Simulation summary

DFT-PBEsol predicts that B2TaNbO8 in #119 has a volume per atom of 9 Å³/atom. MACE-MPA-0 (machine-learned potential) gives MoW2Si6 in #21 a formation energy of -0.4 eV atom⁻¹.